Computed values

Task: estimate the r²SCAN result for Ni6AlSb (P4/mmm, #123).
Answer: electronic density of states at the Fermi level N(E_F) 0.62 per eV per atom

Q: What does r²SCAN give for V5WAl2 (Pbam)?
A: The atomic volume is 14 Å3/atom.

Task: estimate the GW (G0W0@r²SCAN) result for Ta3O6N (Cm, #8).
Answer: calculated band gap 3.6 eV

Q: What does r²SCAN give for CaYMg4 (F-43m, #216)?
A: The shear modulus G is 24.7 GPa, the Young's modulus (Y) is 60.9 GPa, the negative ratio of transverse to axial strain is 0.23, the ρ is 2.32 g/cm3, the bulk modulus of elasticity is 38.1 GPa and the universal anisotropic index is 0.43.

Q: What does r²SCAN + spin-orbit coupling give for PbZn(SO4)2 (R-3, #148)?
A: The spin splitting of the valence band is 0.00 meV, the valence-band spin-splitting strength α_v is 0.00 eV Å, the magnitude of the conduction-band spin splitting is 0.00 meV and the k-linear conduction-band spin-splitting coefficient is 0.00 eV Å.

Q: What does r²SCAN+rVV10 give for the 121Sb Mössbauer parameters of Ca6SbAs3 (Cmc21, #36)?
A: The Sb isomer shift relative to InSb is 1.17 mm/s, the signed quadrupole coupling constant (QCC) of Sb is -6.44 mm/s, the electric field gradient (EFG) V_zz at antimony nuclei is 14.7 ×10²¹ V/m² and the EFG asymmetry parameter η at the Sb site is 0.62.

Task: estimate the r²SCAN result for ZrZn5 (Cmmm).
Answer: incompressibility 101 GPa

Task: estimate the r²SCAN+U result for Cs2CeInCl6 (Pmmn, #59).
Answer: net magnetization 0.030 T

Q: What does r²SCAN give for La2Mg4RhIr (Amm2, #38)?
A: The atomic volume is 23 Å3/atom.

Task: estimate the r²SCAN+rVV10 result for CeAg3Cl7 (Cm, #8).
Answer: average QTAIM atomic volume of Ag 19.9 Å^3, average QTAIM atomic volume of Ce 18.0 Å^3 and average QTAIM atomic volume of Cl 28.1 Å^3

Q: What does r²SCAN give for RuAgZn2 (P4/mmm, #123)?
A: The stiffness coefficient c11 is 258 GPa, the stiffness coefficient c12 is 92.8 GPa, the stiffness coefficient c13 is 136 GPa, the stiffness coefficient c33 is 198 GPa, the stiffness coefficient c44 is 103 GPa and the stiffness coefficient c66 is 59.9 GPa.

Q: What does r²SCAN give for Hf6MnRu5 (Immm, #71)?
A: The per-atom electron population of the occupied Hf(5d) states is 2.9, the barycentre of the filled part of the Hf 5d band referenced to the Fermi energy is -2.62 eV, the per-atom electron population of the occupied Mn(3d) states is 6.0, the barycentre of the filled part of the Mn 3d band referenced to the Fermi energy is -1.01 eV, the per-atom electron population of the occupied Ru(4d) states is 7.4 and the barycentre of the filled part of the Ru 4d band referenced to the Fermi energy is -2.61 eV.

Task: estimate the r²SCAN result for LaYSc2Co (P4/mmm, #123).
Answer: closest Sc–Co contact distance 2.52 angstrom, closest Y–Co contact distance 2.62 angstrom and closest La–Y contact distance 3.56 angstrom

Task: estimate the r²SCAN+rVV10 result for RbSnP (P63mc, #186).
Answer: in-plane (ab) electron effective mass 0.17 mₑ and electron mass parallel to the c-axis 0.25 mₑ

Q: What does r²SCAN+U give for Cr2NbV3(PO4)6 (P1)?
A: The average QTAIM atomic volume of Cr is 12.2 Å^3, the average QTAIM atomic volume of Nb is 9.0 Å^3, the average QTAIM atomic volume of V is 7.9 Å^3, the average QTAIM atomic volume of P is 2.8 Å^3 and the average QTAIM atomic volume of O is 15.4 Å^3.

Task: estimate the r²SCAN result for ZnSe (R3m).
Answer: stiffness coefficient c11 107 GPa, stiffness coefficient c12 48.9 GPa, stiffness coefficient c13 36.8 GPa, stiffness coefficient c33 125 GPa, stiffness coefficient c44 24.9 GPa and stiffness coefficient c14 2.0 GPa

Q: What does r²SCAN give for Y2MnAg (P4/mmm, #123)?
A: The R(450 nm) is 35 %, the R(550 nm) is 41 %, the R(633 nm) is 55 % and the R(650 nm) is 58 %.

Q: What does r²SCAN give for Ca3Pt2Ag (Cmmm, #65)?
A: The calculated band-gap energy (incl. SOC) is 0.00 eV.

Q: What does r²SCAN give for TaMnIrPt (Pmmm, #47)?
A: The density of states at the Fermi level with spin-orbit coupling is 0.52 per eV per atom and the E_coh with spin-orbit coupling is 6.18 eV atom⁻¹.

Task: estimate the r²SCAN+U shifted to the HSE06 gap result for SrCaV(PO4)2 (P-1, #2).
Answer: refractive index at 589 nm for light polarized at 11° to b 1.70, principal refractive index at 589 nm (axis inclined 23° to c) 1.72 and refractive index at 589 nm for light polarized at 29° to a 1.72

Q: What does r²SCAN+U give for BiNi2ScO6 (R3, #146)?
A: The electron band mass is 0.58 mₑ.

Q: What does r²SCAN give for Cs3CeF7 (Cm, #8)?
A: The r2SCAN-calculated gap in the absence of spin-orbit effects is 3.34 eV.

Task: estimate the r²SCAN result for Hf3Cu4Si4 (Immm).
Answer: reflectance dip wavelength 700 nm and reflectance at the dip minimum 46 %

Task: estimate the r²SCAN+rVV10 shifted to the HSE06 gap result for KLiScBr5 (C2/c, #15).
Answer: index of refraction at 589 nm almost perpendicular to the ab-plane 1.85, refractive index at 589 nm for light polarized at 6° to a 1.86 and refractive index n_b at 589 nm 1.86